Calculated properties

We ran DD-RSH-CAM on a neutral selenium-on-boron antisite in BPSe₄ in No. 82 (30-atom cell) (remark: doubtful) and found that its calculated largest energy gap near the Fermi level is 0.841 eV, its net μ_spin per cell is 1 Bohr magnetons and its highest spin moment of any atom is 0.260 Bohr magnetons.

We ran DFT-PBEsol on a gallium substitutional on silicon in Pd₇Si₂Sr₃ in No. 12 (1 in 6) and found that its density of states N(E) averaged over approximately E_F ± 0.4 eV is 0.389 states/eV per atom.

When the (0001) surface plane of Co₄Ni₃ in No. 176 (9.9 Å film) is calculated with HSEsol, the density of states N(E) averaged over approximately E_F ± 0.2 eV is 0.226 states/eV per atom and the highest spin moment of any atom is 2.147 Bohr magnetons.

When CaSc₂Zn₉ in No. 12 is calculated with r²SCAN+D3(BJ)-ATM, the density of states N(E) averaged over approximately E_F ± 0.4 eV is 0.522 states/eV per atom.

When the neutral barium vacancy (4-fold site) in Ba₃O₄Pt in No. 139 (32-atom cell) is calculated with HSEsol, the calculated largest energy gap near the Fermi level is 2.148 eV, the calculated electronic gap between occupied and empty levels is 0.314 eV, the net μ_spin per cell is 2 Bohr magnetons and the highest spin moment of any atom is 0.532 Bohr magnetons.

When BiFO₃S in No. 11 is calculated with DFT-r2SCAN, the calculated min. direct gap is 3.845 eV.

When As substituting for Pb in Ba4ScPb3O12 in Im-3m (1 in 6) is calculated with PET-OMat-S (machine-learned potential), the ΔE_sub is -2.69 eV.

When the (11-20) surface of TaW2MoN4 in P-6m2 (5.7 Å film) is calculated with HSEsol+SOC, the calculated energy gap is 0.00 eV.

When the (010) surface plane of Ag₅Pd in No. 65 (12.0 Å film) is calculated with DFT-HSE06 (remark: doubtful: it includes the strain energy of another functional's geometry), the E_surf is 0.83 J m⁻².

When a (001) film of GeO2 (about 10 Å thick) is calculated with DFT-HSE06, the calculated min. direct gap is 3.800 eV.

We ran DFT-r2SCAN on AuRh₃Y₄ in No. 123 and found that its density of states N(E) averaged over approximately E_F ± 0.4 eV is 0.528 states/eV per atom.

When AlAsCdSe in No. 160 is calculated with PBEsol+D3(BJ), the calculated min. direct gap is 0.963 eV.

We ran r²SCAN+D3(BJ) on a carbon substitutional on oxygen (site 1 of 5) in triclinic CaGe₂O₅ (1 in 20) and found that its net μ_spin per cell is 2 Bohr magnetons and its highest spin moment of any atom is 1.135 Bohr magnetons.

When SrSiS3 in Pm-3m is calculated with DFT (LDA), the V/N is 19.5 Å3/atom.

We ran SG4 on the neutral aluminum vacancy (next to 8 Al and 4 Ti) in Al₄MoTi in No. 119 (48-atom cell) and found that its density of states N(E) averaged over approximately E_F ± 0.4 eV is 0.645 states/eV per atom.

We ran DFT-PBEsol on the (101̄0) surface plane of CaCu₂Si in No. 166 (3.5 Å film) and found that its E_surf is 1.40 J m⁻².

We ran DFT-r2SCAN on a tantalum substitutional on vanadium (site 1 of 3) in NiV₅ in No. 12 (1 in 20) and found that its a-axis lattice constant is 4.208 Å, its b is 12.19 Å, its c is 3.018 Å, its average bond length at the dopant site (8 nearest neighbors) is 2.630 Å and its ΔV_atom/V_atom is 1.700 %.

When the (010) surface plane of AlAu₃In in No. 11 (6.4 Å film) is calculated with PET-MAD-S 1.6 (machine-learned potential), the E_surf is 0.85 J m⁻².

We ran DFT-HSE06 on CoSi₂TaZr in No. 119 and found that its density of states N(E) averaged over approximately E_F ± 0.2 eV is 0.335 states/eV per atom, its spin polarization near E_F is 11.09 % and its highest spin moment of any atom is 1.874 Bohr magnetons.

When a calcium substitutional on sodium in CrF₆Na in No. 225 (1 in 4) is calculated with DFT-r2SCAN (remark: doubtful: the run may have ended in a false, metastable or unconverged electronic or spin state), the density of states N(E) averaged over approximately E_F ± 0.4 eV is 0.392 states/eV per atom.

We ran r²SCAN+SOC on Ag₂Ta₃ in No. 69 and found that its V/N is 17.5 Å3/atom.

We ran DFT-PBEsol on the (111) surface plane of AsFe₃ in No. 221 (4.1 Å film) and found that its density of states N(E) averaged over approximately E_F ± 0.2 eV is 0.813 states/eV per atom, its highest spin moment of any atom is 2.175 Bohr magnetons, its areal magnetocrystalline anisotropy energy density of the film (easy axis positive) is 0.855 mJ/m² and its μ_orb of the most magnetic element is 0.048 Bohr magnetons.

We ran DFT-r2SCAN on B₆Nb₂Y in No. 191 and found that its V/N is 10.0 Å3/atom.

We ran DFT-r2SCAN on the (101̄0) surface plane of NiPd₂Te₆ in No. 162 (17.9 Å film) and found that its density of states N(E) averaged over approximately E_F ± 0.2 eV is 0.466 states/eV per atom.

We ran DFT-HSE06 on the (111) surface plane of BRh₆Sc₂ in No. 225 (9.1 Å film) and found that its vacuum work function is 4.36 eV.

When the (100) surface of CdHgOSe in Pca21 (16.7 Å film) is calculated with DFT-HSE06, the calculated energy gap is 0.80 eV.

We ran DFT-HSE06 on the neutral yttrium vacancy in CFe₂Si₂Y₂ in No. 12 (28-atom cell) and found that its density of states N(E) averaged over approximately E_F ± 0.4 eV is 0.312 states/eV per atom.

We ran DFT-HSE06 on the neutral nickel self-interstitial in As₄Ni₂Pd₂TiZr₂ in No. 1 (33-atom cell) and found that its calculated electronic gap between occupied and empty levels is 0.000 eV.

When Cu₃La₃Ni in No. 12 is calculated with PET-OMat-S (machine-learned potential), the V/N is 22.8 Å3/atom.

We ran DFT-PBEsol on a rhodium substitutional on indium in InS (indium monosulfide) in No. 58 (1 in 16) (remark: doubtful: it relaxed to a cell whose proportions differ from the given one's by over 8%) and found that its ΔE_sub is 0.72 eV.

When the (100) surface plane of NbSbZr in No. 62 (11.0 Å film) is calculated with DFT-HSE06, the vacuum work function is 2.94 eV.

We ran DFT-r2SCAN on the (10-11) surface of FeNi6 in R-3 (8.2 Å film) and found that its magnetization M is 1.08 μB per atom.